DFT results

4H-SiC, Mg_Si–F_C pair
functional: r2SCAN
pairing energy (F_C³⁺ + Mg_Si²⁻ -> (F_C–Mg_Si)⁺, positive = bound): 4.25 eV
pairing energy (F_C⁺ + Mg_Si²⁻ -> (F_C–Mg_Si)⁻, positive = bound): 2.68 eV

diamond-cubic Ge, Sn_Ge–As_Ge pair
functional: r2SCAN
pairing energy (As_Ge⁺ + Sn_Ge⁰ -> (As_Ge–Sn_Ge)⁺, positive = bound): 0.12 eV

monoclinic ZrO2 (P2_1/c), N_O–Al_Zr pair
functional: PBE0
remark: the host may rearrange around N_O(+3)
pairing energy (Al_Zr⁻ + N_O³⁺ -> (Al_Zr–N_O)²⁺, positive = bound): 2.85 eV

ferroelectric orthorhombic HfO2, v_Hf–Zr_Hf pair
functional: r2SCAN
remark: Zr_Hf–v_Hf can rearrange into a lower defect; v_Hf can rearrange into a lower defect
pairing energy (Zr_Hf⁰ + v_Hf²⁻ -> (Zr_Hf–v_Hf)²⁻, positive = bound): 0.08 eV